Simulation summary

According to r2SCAN meta-GGA, Ge substituting for Ga in AuAg4Ga [Amm2] (1 in 6) has a DOS within ~0.4 eV of E_F of 0.265 states/eV per atom.